Q: What does vdW-DF-cx give for Cd$_{2}$HgBe$_{2}$Te$_{5}$ (R3m)?
A: The electron effective mass is 0.08 m_e.